Simulation summary

## Cu1 Ni1 Sb2 (No. 164), neutral Cu-on-Ni antisite, supercell size: 36 atoms
PBEsol results
N(E) within ~0.4 eV of E_F: 0.390 states/eV per atom

## B2S2Te, neutral B-on-Te antisite in a sheet, 35-atom cell
PBE results
N(E) within ~0.4 eV of E_F: 0.282 states/eV per atom

## Al10 Mo1 W1 (No. 149), substitutional Ga impurity at the Al site (site 2 of 5), 1 out of 30
PBEsol results
N(E) within ~0.4 eV of E_F: 0.189 states/eV per atom

## WNbSi4 (C2/m), neutral Si-on-W antisite, 36-atom cell
PBEsol results
N(E) within ~0.4 eV of E_F: 0.246 states/eV per atom

## C1 N1 Ti2 (No. 141), substitutional P impurity at the N site, 1 out of 8
PBEsol results
N(E) within ~0.4 eV of E_F: 0.311 states/eV per atom

## Hf1 N6 Ti4 Zr1 (No. 12), substitutional C impurity at the N site (next to 1 Hf, 3 Ti and 2 Zr), 16.7% C substitution
r2SCAN results
N(E) within ~0.4 eV of E_F: 0.351 states/eV per atom

## CoNi2Si6 (P-3m1), neutral Si vacancy (next to 4 Ni), 36-atom cell
PBE results
remark: doubtful
N(E) within ~0.4 eV of E_F: 0.256 states/eV per atom

## As2 Sc2 Se2 Zr1 (No. 47)
LDA results
N(E) within ~0.4 eV of E_F: 0.359 states/eV per atom

## N5 Nb3 Ta2 (No. 187), neutral Nb-on-Ta antisite, supercell size: 40 atoms
r2SCAN+SOC results
N(E) within ~0.4 eV of E_F: 0.074 states/eV per atom

## Lu1 Pd3 (No. 221)
r2SCAN+SOC results
remark: doubtful
N(E) within ~0.4 eV of E_F: 0.466 states/eV per atom

## HfVS4 (P2/m)
r2SCAN results
N(E) within ~0.4 eV of E_F: 0.390 states/eV per atom
spin polarization near E_F: 84.87 %
max. atomic spin moment m_s: 1.234 μB

## Si1 Sn2 (No. 74)
PBE results
remark: doubtful: it relaxed to a cell whose proportions differ from the given one's by over 8%
N(E) within ~0.4 eV of E_F: 0.156 states/eV per atom

## Mo2GaC MAX phase (P63/mmc), B substituting for C, under -0.75% of biaxial strain in the (0001) plane (on the ordered crystal's own axes), 12.5% B
PBE results
N(E) within ~0.4 eV of E_F: 0.559 states/eV per atom

## Mn1 Sc1 Si1 (No. 189), substitutional As impurity at the Si site (next to 3 Mn and 6 Sc), 16.7% As substitution
PBE results
N(E) within ~0.4 eV of E_F: 0.584 states/eV per atom
spin polarization near E_F: -25.62 %
total magnetic moment per cell: 11.9 μB
max. atomic spin moment m_s: 2.111 μB

## As2 Ba1 O1 Ti2 (No. 123), neutral O vacancy, supercell size: 24 atoms
PBE results
N(E) within ~0.4 eV of E_F: 0.650 states/eV per atom

## Bi1 Mn6 Sn1 (No. 187), neutral Mn vacancy (10-fold site), supercell size: 24 atoms
AM05 results
N(E) within ~0.4 eV of E_F: 1.105 states/eV per atom
spin polarization near E_F: 15.84 %
total magnetic moment per cell: 32.93 μB
max. atomic spin moment m_s: 2.719 μB

## Ta2NbN3 (P-62c)
r2SCAN results
N(E) within ~0.4 eV of E_F: 0.101 states/eV per atom

## CaF2-type cobalt disilicide
PBE results
N(E) within ~0.4 eV of E_F: 0.361 states/eV per atom

## nickel disilicide (NiSi₂) (No. 166), substitutional Sb impurity at the Si site, 6.25% Sb doping, -2% biaxial strain in the (111) plane
PBE results
N(E) within ~0.4 eV of E_F: 0.342 states/eV per atom

## Rh3 W1 (No. 194), neutral W vacancy, +1% biaxial strain in the (0001) plane, 24-atom supercell
PW91 results
N(E) within ~0.4 eV of E_F: 0.901 states/eV per atom

## WGeSi (I4mm), In substituting for Si, 20% In
WC results
N(E) within ~0.4 eV of E_F: 0.273 states/eV per atom

## Si2 Ta1 Ti1 (No. 166), neutral Ti self-interstitial, supercell size: 28 atoms
PBE results
N(E) within ~0.4 eV of E_F: 0.628 states/eV per atom

## WC-type niobium nitride, neutral interstitial O, -0.5% biaxial strain in the (0001) plane, 36-atom supercell
PBE results
N(E) within ~0.4 eV of E_F: 0.102 states/eV per atom

## B2 Ir3 La1 (No. 191)
PBEsol results
N(E) within ~0.4 eV of E_F: 0.386 states/eV per atom

## Co1 Ni3 Si8 (No. 65)
LDA results
N(E) within ~0.4 eV of E_F: 0.216 states/eV per atom

## O8 W1 Zr3 (No. 1)
PBEsol results
N(E) within ~0.4 eV of E_F: 0.381 states/eV per atom

## Ge1 Pd3 Si3 Ti1 (No. 6)
PBE results
N(E) within ~0.4 eV of E_F: 0.482 states/eV per atom

## Nb3 O4 S4 Ta3 (No. 6)
PBE results
N(E) within ~0.4 eV of E_F: 0.396 states/eV per atom

## In3 La1 (No. 221), neutral In vacancy, supercell size: 32 atoms
r2SCAN results
N(E) within ~0.4 eV of E_F: 0.474 states/eV per atom

## hcp Y (P63/mmc)
PBEsol results
N(E) within ~0.4 eV of E_F: 1.651 states/eV per atom

## Hf1 Pt1 S1 Se3 (No. 156), substitutional I impurity at the Se site (site 1 of 3), 1 out of 12
r2SCAN+rVV10 results
N(E) within ~0.4 eV of E_F: 0.214 states/eV per atom

## FeCo2Ni (P3m1), neutral Ni vacancy, 36-atom cell
r2SCAN results
N(E) within ~0.4 eV of E_F: 0.761 states/eV per atom
spin polarization near E_F: -63.24 %
total magnetic moment per cell: 61.17 μB
max. atomic spin moment m_s: 2.850 μB